Within transition-state theory on r²SCAN+rVV10, a single Cr adatom at a close-packed step of Ag(100) (remark: this method missed its lab check on barriers; the prefactor is assumed, and may be tenfold off) is found to have a rate constant k(25 °C) per path for descent of the step by the exchange mechanism of 100000 s⁻¹, a rate constant k(100 °C) per path for descent of the step by the exchange mechanism of 3.4e+06 s⁻¹, a rate constant k(250 °C) per path for descent of the step by the exchange mechanism of 1.8e+08 s⁻¹ and a rate constant k(400 °C) per path for descent of the step by the exchange mechanism of 1.6e+09 s⁻¹.